Relaxed structures from a DFT study of the Ga vacancy at the Ga core of the Lomer edge dislocation in GaAs (F-43m)

They can include metastable forms and reference structures, such as a clean host or a free molecule. Learned potentials proposed many of the starting structures, and made any amorphous part.

The defect in the dipole's cell (As280Ga279, charge -1), relaxed in r2SCAN:
559
Lattice="19.9079 -20.1493 -2.0116 19.9108 20.1493 1.9971 0 0 16.0337" pbc="T T T"
Ga 19.947 -18 -0.011
As 22.042 -16.563 -0.012
As 18.081 -16.496 -0.009
Ga 24.437 -12.29 -0.01
Ga 20.449 -12.245 -0.006
Ga 16.545 -12.148 -0.007
Ga 12.627 -11.987 -0.004
As 26.507 -10.887 -0.009
As 18.531 -10.757 -0.003
As 22.462 -10.813 -0.006
As 10.611 -10.678 0
As 14.635 -10.684 -0.002
Ga 8.63 -6.671 -0.002
Ga 12.604 -6.687 -0.003
Ga 16.49 -6.559 -0.011
Ga 20.403 -6.503 0.006
Ga 24.398 -6.465 -0.009
Ga 28.49 -6.389 -0.01
Ga 32.568 -6.391 -0.011
As 10.626 -5.366 0.008
As 6.733 -5.212 -0.006
As 14.488 -5.207 -0.013
As 18.385 -5.081 0.034
As 22.331 -5.03 -0.006
As 26.372 -4.978 -0.008
As 34.683 -4.976 -0.016
As 30.529 -4.872 -0.012
Ga 9.407 -1.205 -0.005
Ga 11.843 -1.152 -0.046
Ga 5.556 -0.809 -0.006
Ga 1.539 -0.734 -0.003
Ga 15.623 -0.749 -0.021
Ga 19.692 -0.738 -0.009
Ga 23.733 -0.696 -0.009
Ga 37.317 -0.694 -0.018
Ga 27.793 -0.627 -0.014
Ga 33.252 -0.625 -0.014
Ga 13.04 1.895 1.89
As 19.552 -19.4 1.993
Ga 18.301 -15.089 1.996
Ga 22.259 -15.142 1.993
As 20.334 -13.664 1.997
As 24.348 -13.744 1.992
As 16.474 -13.523 1.996
Ga 18.527 -9.355 1.995
Ga 22.472 -9.371 2.001
Ga 26.503 -9.397 1.992
Ga 10.612 -9.331 2
Ga 14.625 -9.338 2.001
As 8.608 -8.006 2.005
As 12.624 -8.016 2.006
As 16.567 -7.924 1.998
As 20.48 -7.912 2.009
As 24.47 -7.925 1.994
As 28.508 -7.888 1.992
Ga 10.627 -3.996 1.991
Ga 6.846 -3.845 1.996
Ga 14.382 -3.834 1.992
Ga 18.156 -3.603 1.994
Ga 22.137 -3.59 1.993
Ga 26.235 -3.516 1.994
Ga 34.817 -3.516 1.987
Ga 30.525 -3.371 1.991
As 8.796 -2.492 1.991
As 12.444 -2.466 1.961
As 5.12 -2.201 1.998
As 16.098 -2.182 1.974
As 20.049 -2.139 1.995
As 24.062 -2.115 1.996
As 36.987 -2.114 1.986
As 28.221 -2.012 1.991
As 32.827 -2.012 1.99
Ga 8.186 1.919 1.994
Ga 4.054 2.104 2.001
Ga 17.168 2.105 1.993
Ga 21.185 2.151 1.996
Ga 25.101 2.215 1.992
Ga 35.938 2.213 1.99
Ga 28.784 2.671 1.994
Ga 32.255 2.67 1.988
As 10.606 3.106 1.98
As 6.24 3.469 1.998
As 14.978 3.456 1.977
As 19.089 3.585 1.994
As 23.048 3.658 1.993
As 26.761 3.929 1.994
As 34.279 3.928 1.989
As 30.52 4.269 1.991
Ga 8.594 7.722 2.004
Ga 12.626 7.712 1.996
Ga 16.692 7.845 1.994
Ga 20.683 7.908 1.994
Ga 24.587 8.008 1.997
Ga 28.504 8.165 1.994
As 10.614 9.237 1.999
As 14.625 9.252 1.999
As 18.667 9.334 1.994
As 22.601 9.398 1.996
As 26.498 9.471 1.999
Ga 24.643 13.594 1.992
Ga 16.751 13.685 1.998
Ga 20.767 13.68 1.998
As 18.819 15.127 1.997
As 22.787 15.119 1.995
Ga 19.948 -18.001 3.998
As 22.043 -16.565 3.997
As 18.081 -16.497 4
Ga 24.439 -12.294 3.996
Ga 20.444 -12.241 3.999
Ga 16.544 -12.148 3.999
Ga 12.624 -11.986 4.002
As 26.507 -10.888 3.991
As 18.525 -10.75 3.999
As 22.464 -10.819 3.999
As 10.611 -10.675 4.002
As 14.634 -10.686 4.001
Ga 12.597 -6.659 4.001
Ga 8.641 -6.65 4.003
Ga 16.491 -6.547 4
Ga 20.37 -6.464 3.998
Ga 24.389 -6.461 3.995
Ga 28.485 -6.388 3.994
Ga 32.566 -6.391 3.993
As 10.626 -5.327 4.002
As 6.731 -5.206 4.003
As 14.496 -5.198 4.001
As 18.347 -5.021 3.999
As 22.321 -5.021 3.996
As 26.366 -4.976 3.998
As 34.682 -4.976 3.991
As 30.526 -4.872 3.994
Ga 9.399 -1.222 4.002
Ga 11.835 -1.209 4.002
Ga 5.553 -0.81 4.005
Ga 15.657 -0.806 4
Ga 1.538 -0.735 4.006
Ga 19.685 -0.728 3.998
Ga 23.73 -0.694 4
Ga 37.316 -0.695 3.99
Ga 27.792 -0.627 3.995
Ga 33.249 -0.626 3.995
As 7.75 0.542 4.004
As 13.475 0.558 4.001
As 3.677 0.702 4.006
As 17.542 0.701 3.999
As 21.583 0.751 4.001
As 25.606 0.838 3.996
As 35.438 0.835 3.994
As 29.274 1.334 3.998
As 31.764 1.333 3.992
Ga 10.616 4.62 4.003
Ga 6.407 4.91 4.004
Ga 14.806 4.889 4.001
Ga 18.872 5.006 4.002
Ga 22.827 5.066 3.998
Ga 26.67 5.301 3.998
Ga 34.369 5.297 3.994
Ga 30.52 5.567 3.996
As 8.583 6.209 4.003
As 12.641 6.204 4.003
As 16.776 6.391 4.003
As 20.793 6.488 3.999
As 24.656 6.631 4
As 28.51 6.832 3.998
As 32.53 6.83 3.996
Ga 10.618 10.744 4.003
Ga 14.634 10.742 4.004
Ga 18.669 10.782 3.999
Ga 22.605 10.795 3.999
Ga 26.513 10.823 4
As 16.667 12.221 4.001
As 20.662 12.25 3.999
As 24.563 12.225 3.998
As 12.634 12.258 4.003
Ga 22.979 16.534 3.998
Ga 19.005 16.56 4
As 21.091 18.009 3.999
As 19.553 -19.4 6.002
Ga 18.3 -15.089 6.004
Ga 22.256 -15.142 6.001
As 20.333 -13.664 6.002
As 24.344 -13.744 6.002
As 16.473 -13.524 6.003
Ga 18.526 -9.354 6.002
Ga 22.47 -9.369 5.995
Ga 26.502 -9.393 5.992
Ga 30.525 -9.401 5.997
Ga 10.612 -9.33 6.004
Ga 14.625 -9.337 6
As 8.609 -8.005 6.001
As 12.624 -8.015 5.997
As 16.567 -7.924 6.002
As 20.479 -7.911 5.987
As 24.469 -7.924 5.996
As 28.507 -7.885 5.997
Ga 10.627 -3.997 6.014
Ga 6.846 -3.845 6.01
Ga 14.381 -3.834 6.01
Ga 18.156 -3.604 6.004
Ga 22.137 -3.591 6.001
Ga 26.233 -3.517 6.002
Ga 34.817 -3.516 5.996
Ga 30.526 -3.37 5.999
As 8.796 -2.492 6.013
As 12.444 -2.466 6.043
As 5.12 -2.202 6.01
As 16.098 -2.183 6.024
As 20.048 -2.139 6.001
As 24.061 -2.117 6.004
As 36.987 -2.115 5.995
As 28.219 -2.012 5.999
As 32.827 -2.014 5.999
Ga 8.186 1.919 6.014
Ga 4.055 2.103 6.011
Ga 17.168 2.104 6.005
Ga 21.185 2.15 6.006
Ga 25.102 2.214 6
Ga 35.939 2.211 5.998
Ga 28.783 2.671 6.002
Ga 32.254 2.668 5.997
As 10.607 3.105 6.026
As 6.241 3.469 6.011
As 14.978 3.455 6.025
As 19.089 3.584 6.01
As 23.049 3.656 6.003
As 26.761 3.929 6.002
As 34.278 3.925 5.997
As 30.52 4.268 6
Ga 8.595 7.723 6.003
Ga 12.627 7.711 6.01
Ga 16.693 7.846 6.011
Ga 20.684 7.91 6.004
Ga 24.588 8.01 6.003
Ga 28.505 8.167 6
As 10.614 9.237 6.007
As 14.626 9.251 6.009
As 18.669 9.335 6.005
As 22.602 9.4 6.004
As 26.5 9.474 6.001
Ga 24.645 13.599 6.001
Ga 16.75 13.686 6.004
Ga 20.767 13.68 6.001
As 18.817 15.126 6.004
As 22.785 15.12 6.001
Ga 13.041 1.893 6.113
Ga 19.947 -18.001 8.006
As 22.039 -16.563 8.006
As 18.082 -16.497 8.009
Ga 24.431 -12.284 8
Ga 20.446 -12.243 8.004
Ga 16.543 -12.147 8.005
Ga 12.626 -11.986 8.007
As 26.496 -10.873 7.996
As 18.529 -10.755 8.001
As 22.457 -10.809 8.002
As 10.611 -10.677 8.005
As 14.634 -10.683 8.003
Ga 8.63 -6.671 8.009
Ga 12.604 -6.687 8.005
Ga 16.491 -6.559 8.012
Ga 20.403 -6.504 7.991
Ga 24.399 -6.467 8.002
Ga 28.489 -6.389 8.002
Ga 32.568 -6.391 8.003
As 10.626 -5.366 7.996
As 6.733 -5.212 8.014
As 14.488 -5.207 8.015
As 18.385 -5.081 7.966
As 22.332 -5.031 8
As 26.372 -4.978 8.005
As 34.683 -4.975 8
As 30.528 -4.872 8.003
Ga 9.408 -1.205 8.009
Ga 5.556 -0.809 8.014
Ga 1.54 -0.735 8.014
Ga 15.621 -0.75 8.02
Ga 19.691 -0.739 8.006
Ga 23.734 -0.697 8.009
Ga 37.318 -0.695 7.999
Ga 27.792 -0.628 8.004
Ga 33.251 -0.626 8.003
As 7.748 0.548 8.027
As 3.678 0.702 8.017
As 17.546 0.701 8.014
As 21.582 0.749 8.012
As 25.607 0.839 8.005
As 35.44 0.835 8.003
As 29.273 1.335 8.007
As 31.763 1.331 8.001
Ga 10.589 4.657 8.011
Ga 6.402 4.909 8.016
Ga 14.796 4.885 8.038
Ga 18.868 5.008 8.016
Ga 22.827 5.067 8.006
Ga 26.67 5.3 8.006
Ga 34.368 5.296 8.001
Ga 30.519 5.567 8.003
As 8.564 6.23 8.009
As 12.635 6.21 8.02
As 16.771 6.392 8.024
As 20.792 6.488 8.009
As 24.656 6.632 8.006
As 28.51 6.832 8.003
As 32.53 6.83 8.002
Ga 14.634 10.748 8.01
Ga 18.676 10.794 8.002
Ga 22.608 10.798 8.006
Ga 26.514 10.824 8.002
As 16.667 12.225 8.007
As 24.565 12.227 8.005
As 12.634 12.264 8.009
As 20.667 12.257 8.005
Ga 22.979 16.533 8.006
Ga 19.006 16.559 8.008
As 21.092 18.009 8.008
Ga 11.844 -1.151 8.05
As 13.459 0.621 8.288
As 16.201 -2.326 9.901
As 19.566 -19.402 10.01
Ga 18.298 -15.086 10.011
Ga 22.249 -15.138 10.008
As 20.329 -13.659 10.011
As 24.33 -13.73 10.008
As 16.471 -13.52 10.01
Ga 18.54 -9.369 10.006
Ga 22.474 -9.372 10.009
Ga 26.505 -9.394 10.006
Ga 30.523 -9.399 10.008
Ga 10.61 -9.343 10.011
Ga 14.629 -9.347 10.011
As 8.603 -8.024 10.007
As 12.624 -8.032 10.007
As 16.581 -7.945 10.004
As 20.485 -7.915 10.005
As 24.473 -7.926 10.008
As 28.508 -7.883 10.008
Ga 10.595 -4.081 10.021
Ga 6.841 -3.86 10.026
Ga 18.259 -3.722 9.977
Ga 22.162 -3.607 10.008
Ga 26.244 -3.521 10.011
Ga 34.82 -3.516 10.005
Ga 30.53 -3.371 10.008
As 8.817 -2.523 9.996
As 5.131 -2.202 10.022
As 20.072 -2.16 10.002
As 24.075 -2.12 10.012
As 36.992 -2.115 10.003
As 28.225 -2.012 10.008
As 32.831 -2.013 10.008
Ga 8.187 1.942 10.03
Ga 4.052 2.107 10.021
Ga 17.132 2.126 9.99
Ga 21.18 2.152 10.011
Ga 25.1 2.215 10.009
Ga 35.94 2.212 10.006
Ga 28.783 2.67 10.012
Ga 32.254 2.669 10.004
As 10.517 3.18 10.039
As 6.23 3.469 10.026
As 19.078 3.582 10.023
As 23.047 3.658 10.011
As 26.76 3.93 10.011
As 34.278 3.926 10.005
As 30.519 4.269 10.008
Ga 8.583 7.748 10.004
Ga 12.623 7.72 10.024
Ga 16.707 7.879 10.005
Ga 20.687 7.915 10.009
Ga 24.589 8.01 10.008
Ga 28.505 8.166 10.006
As 10.612 9.247 10.014
As 14.625 9.261 10.015
As 18.681 9.354 10.006
As 22.606 9.402 10.009
As 26.5 9.472 10.003
Ga 24.644 13.595 10.011
Ga 16.751 13.687 10.013
Ga 20.768 13.681 10.011
As 18.819 15.127 10.013
As 22.787 15.119 10.011
Ga 14.404 -3.888 10.056
As 12.416 -2.543 10.052
As 14.949 3.452 10.069
Ga 12.885 2.011 10.592
Ga 19.946 -17.999 12.013
As 22.038 -16.562 12.011
As 18.08 -16.495 12.016
Ga 24.432 -12.285 12.015
Ga 20.447 -12.243 12.016
Ga 16.546 -12.148 12.016
Ga 12.626 -11.987 12.018
As 26.497 -10.873 12.016
As 18.53 -10.754 12.016
As 22.459 -10.809 12.017
As 10.611 -10.678 12.019
As 14.636 -10.686 12.017
Ga 8.616 -6.704 12.02
Ga 12.597 -6.71 12.018
Ga 16.531 -6.6 12.017
Ga 20.41 -6.507 12.016
Ga 24.404 -6.47 12.014
Ga 28.492 -6.389 12.014
Ga 32.568 -6.391 12.012
As 10.609 -5.404 12.019
As 14.52 -5.276 12.018
As 6.729 -5.23 12.021
As 18.393 -5.081 12.017
As 22.338 -5.035 12.014
As 26.376 -4.979 12.017
As 34.684 -4.976 12.009
As 30.53 -4.871 12.013
Ga 9.464 -1.346 12.019
Ga 16.306 -1.25 12.016
As 12.037 -1.114 12.019
Ga 5.607 -0.812 12.022
Ga 19.744 -0.766 12.015
Ga 1.559 -0.736 12.023
Ga 23.747 -0.704 12.018
Ga 37.325 -0.695 12.008
Ga 27.796 -0.628 12.012
Ga 33.255 -0.625 12.012
As 7.858 0.506 12.021
As 3.713 0.694 12.023
As 17.567 0.737 12.015
As 21.6 0.753 12.018
As 25.61 0.841 12.013
As 35.445 0.835 12.01
As 29.277 1.334 12.016
As 31.766 1.333 12.009
Ga 10.517 4.715 12.019
Ga 6.383 4.925 12.02
Ga 14.876 4.958 12.018
Ga 18.876 5.023 12.018
Ga 22.832 5.07 12.014
Ga 26.673 5.302 12.015
Ga 34.368 5.298 12.008
Ga 30.52 5.568 12.011
As 12.639 6.211 12.019
As 8.529 6.276 12.019
As 16.816 6.455 12.019
As 20.802 6.495 12.014
As 24.66 6.635 12.014
As 28.512 6.834 12.011
As 32.53 6.832 12.01
Ga 14.635 10.749 12.02
Ga 18.674 10.794 12.016
Ga 22.604 10.794 12.015
Ga 26.507 10.811 12.01
As 16.667 12.226 12.017
As 24.562 12.22 12.013
As 12.634 12.263 12.019
As 20.666 12.256 12.016
Ga 22.985 16.532 12.017
Ga 19.01 16.559 12.018
As 21.099 18.009 12.017
Ga 12.886 2.012 13.456
As 19.552 -19.399 14.018
Ga 18.301 -15.087 14.021
Ga 22.256 -15.141 14.017
As 20.333 -13.662 14.021
As 24.343 -13.741 14.016
As 16.473 -13.521 14.021
Ga 18.541 -9.369 14.026
Ga 22.475 -9.371 14.024
Ga 26.505 -9.394 14.022
Ga 10.61 -9.344 14.027
Ga 14.629 -9.347 14.024
As 8.603 -8.024 14.034
As 12.624 -8.032 14.03
As 16.581 -7.945 14.03
As 20.485 -7.915 14.027
As 24.473 -7.925 14.022
As 28.509 -7.885 14.019
Ga 10.596 -4.081 14.016
Ga 6.84 -3.86 14.015
Ga 14.404 -3.888 13.98
Ga 22.161 -3.605 14.02
Ga 26.244 -3.52 14.021
Ga 34.821 -3.516 14.013
Ga 30.529 -3.368 14.017
As 8.817 -2.524 14.042
As 12.416 -2.543 13.986
As 5.131 -2.202 14.021
As 20.072 -2.159 14.028
As 24.074 -2.12 14.024
As 36.992 -2.115 14.011
As 28.225 -2.012 14.017
As 32.833 -2.012 14.016
Ga 8.185 1.943 14.011
Ga 4.051 2.107 14.024
Ga 17.134 2.125 14.042
Ga 21.18 2.153 14.024
Ga 25.101 2.216 14.018
Ga 35.938 2.213 14.014
Ga 28.785 2.671 14.02
Ga 32.255 2.671 14.013
As 10.515 3.183 14
As 6.227 3.471 14.016
As 14.948 3.452 13.968
As 19.078 3.583 14.013
As 23.045 3.657 14.017
As 26.761 3.93 14.019
As 34.279 3.928 14.013
As 30.52 4.271 14.016
Ga 8.584 7.748 14.034
Ga 12.623 7.719 14.015
Ga 16.707 7.88 14.032
Ga 20.687 7.914 14.02
Ga 24.589 8.009 14.02
Ga 28.505 8.164 14.017
As 10.613 9.247 14.025
As 14.625 9.261 14.025
As 18.681 9.354 14.025
As 22.605 9.401 14.02
As 26.5 9.472 14.018
Ga 24.635 13.586 14.019
Ga 16.751 13.686 14.023
Ga 20.765 13.678 14.022
As 18.818 15.127 14.022
As 22.785 15.117 14.02
Ga 18.259 -3.722 14.056
As 16.201 -2.325 14.132
As 13.457 0.621 15.749
As 7.748 0.548 16.014
As 3.678 0.703 16.029
As 17.546 0.701 16.018
As 21.581 0.75 16.024
As 25.606 0.839 16.022
As 35.438 0.837 16.019
As 29.276 1.334 16.023
As 31.766 1.334 16.017
Ga 10.588 4.657 16.029
Ga 6.401 4.912 16.027
Ga 14.797 4.887 15.998
Ga 18.868 5.007 16.021
Ga 22.827 5.068 16.022
Ga 26.671 5.301 16.024
Ga 34.369 5.298 16.018
Ga 30.52 5.568 16.021
As 8.564 6.232 16.03
As 12.634 6.21 16.019
As 16.773 6.394 16.015
As 20.791 6.488 16.021
As 24.656 6.633 16.024
As 28.51 6.833 16.023
As 32.53 6.832 16.021
Ga 10.618 10.748 16.031
Ga 14.633 10.747 16.03
Ga 18.676 10.793 16.031
Ga 22.604 10.793 16.026
Ga 26.507 10.811 16.027
As 16.667 12.224 16.027
As 24.562 12.22 16.025
As 12.635 12.264 16.03
As 20.666 12.256 16.028
Ga 22.985 16.531 16.023
Ga 19.011 16.559 16.026
As 21.1 18.009 16.024
